First-principles data

| compound | symmetry | case | theory | remark | result | measured |
|---|---|---|---|---|---|---|
| InAl5P2As4 | P1 | neutral Al-on-As antisite (site 1 of 4), 24-atom cell | MS0 | doubtful: the moment doesn't fit the electron count, so bands are partly filled on this k-mesh | total magnetic moment per cell 1.329 μ_B; maximum spin magnetic moment on a single atom 0.115 μ_B | - |
| NaO₆Pb₂Ru (001) surface | P2₁/c, No. 14 | thickness t = 4.0 Å | DFT-HSE06 | - | net magnetic moment μ 0.10 μ_B/atom | - |
| OZn | Pbca, No. 61 | - | r²SCAN+D4 | - | calculated smallest valence-to-conduction band gap at the same k-point 1.274 eV | OZn (P63mc): band gap = 3.2 eV (bulk) |
| Hf2Ti2P5 | C2/m | - | DFT-r2SCAN | - | volume per atom 18.2 Å³ per atom | - |
| SrPtAl2Si | I4mm | (100) surface, 10.5 Å film | DFT-r2SCAN | - | ⟨d_NN⟩ 2.643 angstrom; film thickness t from the outermost nuclear positions 8.630 angstrom; shortest interatomic distance d_min 2.472 angstrom | - |
| Ga₂La₂Ni₃ | P2₁/m, No. 11 | neutral V_{Ni} center (6-fold site), 28 atoms per supercell | optPBE-vdW | - | electronic density of states near the Fermi level (within about 0.4 eV) 0.657 states/eV per atom | - |
| TaTi3Cu6Ga2 | Cm | - | v2-sregTM | - | electronic density of states near the Fermi level (within about 0.4 eV) 0.847 states/eV per atom; spin polarization near E_F 0.12 %; maximum spin magnetic moment on a single atom 0.739 μ_B | - |
| LiO₂RbZn (100) surface | C2/m, No. 12 | thickness t = 14.3 Å | DFT-HSE06 | - | electron affinity (EA) 0.91 eV | - |